Simulation summary

BiSbSeTe2 in Cm (uniaxially strained by -2.4% along [100], zero transverse strain) was studied in r2SCAN+D3(BJ), where its energy relative to the unstrained cell equals 2.066 meV/atom and its uniaxial stress, positive in tension equals -0.878 GPa.